scalar-relativistic r²SCAN predicts that an isolated neutral Re–Os atom pair (lowest electronic state found) has an energy of the next electron configuration found above the lowest at 0.45 Å separation of 0.80 eV, an energy of the next electron configuration found above the lowest at 0.5 Å separation of 0.88 eV, an energy of the next electron configuration found above the lowest at 0.6 Å separation of 0.27 eV, an energy of the next electron configuration found above the lowest at 0.7 Å separation of 0.38 eV, an energy of the next electron configuration found above the lowest at 0.8 Å separation of 0.07 eV and an energy of the next electron configuration found above the lowest at 0.9 Å separation of 0.34 eV.